{"compound": "InGaZnO4 (amorphous)", "system": "O atom (bonded to 1 In and 2 Zn; 3.52 Å from the defect) at interstitial H (charge -1; as a hydroxyl; nearest metals Zn at 2.2 Å, Zn at 2.3 Å, Ga at 2.4 Å, In at 2.7 Å and In at 3.0 Å)", "method": "LAK on r2SCAN geometries", "remark": "such values missed their lab check; a learned potential made the glass; it may ionize in a larger cell; metals trap two of the electrons, and in HSE06 such forms are almost never as stable as charge +1; includes a lasting rearrangement of the glass", "nuclear quadrupole coupling constant C_Q of ¹⁷O [MHz]": 4.27}